Calculated properties

| Crystal | System | Functional | Remark | Ground-state q_Bader(Ni) [e] | Bader charge of Ni with the core hole (hole charge included) [e] |
|---|---|---|---|---|---|
| NiSi(010) (clean surface, Pnma indexing, b = shortest axis) | surface Ni atom (bonded to 4 Si, and to Cl and Mo of the adsorbate; 0.4 Å above the adsorbate-free surface's top heavy atom) beside intact adsorbed MoO2Cl2, adsorbate coverage of 0.89 per nm² | r²SCAN on r²SCAN+rVV10 geometries | the thin slab distorts; the surface is metastable, as it has a lower form | -0.40 | -0.01 |